Computed values

We ran PBE on a neutral vacancy on the In sublattice (V_In) in ordered In₀.₄Ga₀.₆Sb (space group C2) (30-atom supercell) and found that its computed energy of the lowest unoccupied state relative to the highest occupied state is 0.000 eV.
When a neutral As antisite on the P site (As_P) in ordered AlP₀.₅As₀.₅ (space group R3m) (+1.2% equibiaxial strain in (0001) ∥ cubic {111}, supercell size: 52 atoms) is calculated with PBEsol0 (remark: doubtful), the computed energy of the lowest unoccupied state relative to the highest occupied state is 2.934 eV.
When Sc replacing Mo (Sc_Mo) in ordered W₀.₅Mo₀.₅Te₂ (space group P6̄m2) (1/4 substitution) is calculated with PBE (remark: doubtful: the moment doesn't fit the electron count, so bands are partly filled on this k-mesh), the computed energy of the lowest unoccupied state relative to the highest occupied state is 0.000 eV.
When a neutral vacancy on the In sublattice (V_In) in chalcopyrite CuInSe₂ (32-atom supercell) is calculated with PBE+D3, the computed energy of the lowest unoccupied state relative to the highest occupied state is 0.000 eV.